First-principles data

Formula & Symmetry & Case & Functional & Theoretical direct band gap [eV] & experimental value \\
\hline
2H-CuAlO2 & P63/mmc & +6.75% shear strain between [1-100] and [0001] & WC & 2.531 & - \\
chalcopyrite CdSnP$_2$ & I-42d, tetragonal & -1% biaxial strain in the (100) plane & DFT (r2SCAN) & 0.810 & CdSnP2 (chalcopyrite, I-42d): band gap = 1.16 eV (300 K, direct, undoped) \\
Hf2ZrSiO8 & P-42m & - & LAK & 4.384 & - \\
Zn2HfPbO6 & R3 & on the lattice of Zn2HfSnO6 & hybrid DFT (HSE06) & 2.739 & - \\